First-principles data

With HSE, we obtain for the Ti_{Ge} defect in germanium a displacement of the Ti atom from the lattice site (charge 0) of 0.22 Å, a distance from the Ti atom to its nearest neighbour, Ge (charge -1) of 2.48 Å and a displacement of the Ti atom from the lattice site (charge -1) of 0.18 Å.